First-principles data

Compound & Symmetry & System & Theory & Lattice strain perpendicular to the (001) planes [%] \\
\hline
Ag$_{3}$CuS$_{2}$ & I4$_{1}$/a & biaxially strained by +0.8% in the (001) plane & r2SCAN & -0.784 \\